Computed values

[RPBE] Σ3 (441)/(225)[1-10] ATGB of CsCl-type IrAl (remark: not checked against measurements): ideal work of separation = 2.77 J/m^2
[GGA-PBEsol] Σ21 (111) twist grain boundary in fcc Cu (remark: not checked against measurements): ideal work of separation = 2.90 J/m^2
[GGA-PBEsol] Σ3 (552)/(112)[1-10] ATGB of CsCl-type NiAl (remark: not checked against measurements; a lower structure may exist; the cut leaves faces that lie above the crystal's plain ones): ideal work of separation = 3.88 J/m^2
[GGA-PBEsol] Σ11 (332)[1-10] symmetric tilt grain boundary in diamond-cubic Si (remark: not checked against measurements; may depend on the cell's size): ideal work of separation = 2.87 J/m^2